Ga$_3$Al [Cm] by r²SCAN+rVV10 -> highest plasma frequency of any direction 6.21 eV, difference between the highest and the lowest plasma frequency 4.11 eV
Na3N [Pm-3m] by r²SCAN+rVV10 -> highest plasma frequency of any direction 0.56 eV, ratio of the middle to the lowest plasma frequency 1.0
V$_2$Mo$_3$Si$_3$ [Fmm2] by r²SCAN+rVV10 -> highest plasma frequency of any direction 2.62 eV
NaSn2As2 [R-3m] by r²SCAN+rVV10 -> highest plasma frequency of any direction 3.06 eV, mean plasma frequency within the layers 3.06 eV
RbIn$_8$ [I4/mmm] by r²SCAN+rVV10 -> highest plasma frequency of any direction 5.45 eV, difference between the highest and the lowest plasma frequency 1.30 eV
CsPd$_2$Bi$_4$ [P4/mmm] by r²SCAN+rVV10 -> highest plasma frequency of any direction 5.11 eV, difference between the highest and the lowest plasma frequency 3.61 eV
niobium hemicarbide [P$\bar{3}$m1] by r²SCAN+rVV10 -> highest plasma frequency of any direction 3.29 eV, difference between the highest and the lowest plasma frequency 0.27 eV
InTa2S4 [R-3m] by r²SCAN+rVV10 -> highest plasma frequency of any direction 4.08 eV, difference between the highest and the lowest plasma frequency 3.35 eV